Simulation summary

We ran PET-OMAD-S (machine-learned potential) on ordered CsPbCl1.5Br1.5 in P4mm and found that its energy relative to the ordered Pmmm structure is 4.459 meV/atom.